* TiPtSi (space group F222, no. 22): PBE formation enthalpy -0.57 eV per atom
* ReSSe (space group R3m, no. 160): PBE+D3(BJ) formation enthalpy -0.27 eV per atom
* ordered In$_{0.5}$Ga$_{0.5}$As (space group P3m1, no. 156): PBEsol+D3 formation enthalpy -0.23 eV per atom
* Hf$_2$Ti$_6$CN$_3$ (space group C2/m, no. 12): r²SCAN formation enthalpy -1.29 eV per atom